| Formula | Space group | System | Theory | Result |
|---|---|---|---|---|
| SrCa2SnS4 | P2/m, monoclinic | 119Sn Mössbauer spectrum | r²SCAN+rVV10 | chemical isomer shift of tin relative to SnO2 or CaSnO3 4.10 mm/s; tin quadrupole splitting Δ 0.03 mm/s; EFG tensor eigenvalue Vzz for Sn -0.31 ×10²¹ V/m²; electric field gradient asymmetry η at the tin nucleus 0.89 |
| CaSnSi4O10 | P4/ncc | 119Sn Mössbauer spectrum | r²SCAN | chemical isomer shift of tin relative to SnO2 or CaSnO3 3.44 mm/s; tin quadrupole splitting Δ 0.62 mm/s; EFG tensor eigenvalue Vzz for Sn -7.43 ×10²¹ V/m²; electric field gradient asymmetry η at the tin nucleus 0.00 |
| BaNiSn2 | R-3m, rhombohedral | 119Sn Mössbauer spectrum | r²SCAN | chemical isomer shift of tin relative to SnO2 or CaSnO3 1.97 mm/s; tin quadrupole splitting Δ -0.01 mm/s |
| Ca2Pd3Ga4Sn | P-4m2, tetragonal | 119Sn Mössbauer spectrum | r²SCAN | chemical isomer shift of tin relative to SnO2 or CaSnO3 1.79 mm/s; tin quadrupole splitting Δ 0.57 mm/s; EFG tensor eigenvalue Vzz for Sn -6.84 ×10²¹ V/m²; electric field gradient asymmetry η at the tin nucleus 0.00 |
| La2SnI8 | C2/m, monoclinic | 119Sn Mössbauer spectrum | r²SCAN+rVV10 | chemical isomer shift of tin relative to SnO2 or CaSnO3 4.03 mm/s; tin quadrupole splitting Δ -0.39 mm/s; EFG tensor eigenvalue Vzz for Sn 4.73 ×10²¹ V/m²; electric field gradient asymmetry η at the tin nucleus 0.14 |
| Mg2SnO4 | Pbam, orthorhombic | 119Sn Mössbauer spectrum | r²SCAN | chemical isomer shift of tin relative to SnO2 or CaSnO3 0.15 mm/s; tin quadrupole splitting Δ -0.49 mm/s; EFG tensor eigenvalue Vzz for Sn 5.46 ×10²¹ V/m²; electric field gradient asymmetry η at the tin nucleus 0.68 |
| TiNb2Sn | Ama2, orthorhombic | 119Sn Mössbauer spectrum | r²SCAN | chemical isomer shift of tin relative to SnO2 or CaSnO3 1.43 mm/s; tin quadrupole splitting Δ 0.07 mm/s |
| SnV4Te8 | F-43m, cubic | 119Sn Mössbauer spectrum | r²SCAN+rVV10 | chemical isomer shift of tin relative to SnO2 or CaSnO3 2.14 mm/s |
| Sc10Sn3As3 | P-62m, hexagonal | 119Sn Mössbauer spectrum | r²SCAN | chemical isomer shift of tin relative to SnO2 or CaSnO3 1.80 mm/s; tin quadrupole splitting Δ -0.92 mm/s; EFG tensor eigenvalue Vzz for Sn 11.0 ×10²¹ V/m²; electric field gradient asymmetry η at the tin nucleus 0.08 |
| Ba2CuSn2F14 | C2/c | 119Sn Mössbauer spectrum | r²SCAN | chemical isomer shift of tin relative to SnO2 or CaSnO3 -0.23 mm/s; tin quadrupole splitting Δ -0.63 mm/s; EFG tensor eigenvalue Vzz for Sn 7.20 ×10²¹ V/m²; electric field gradient asymmetry η at the tin nucleus 0.56 |
| Hf2SnF11 | Ibam | 119Sn Mössbauer spectrum | r²SCAN | chemical isomer shift of tin relative to SnO2 or CaSnO3 2.31 mm/s; tin quadrupole splitting Δ -0.31 mm/s; EFG tensor eigenvalue Vzz for Sn 3.72 ×10²¹ V/m²; electric field gradient asymmetry η at the tin nucleus 0.16 |
| Y3IrGa3Sn2 | P-62m | 119Sn Mössbauer spectrum | r²SCAN | chemical isomer shift of tin relative to SnO2 or CaSnO3 1.82 mm/s; tin quadrupole splitting Δ 1.49 mm/s; EFG tensor eigenvalue Vzz for Sn -18.0 ×10²¹ V/m²; electric field gradient asymmetry η at the tin nucleus 0.00 |